First-principles data

compound  symmetry  method  formation energy [eV/atom]
KBa2V3O10  P4/mmm  PBE+U  -2.63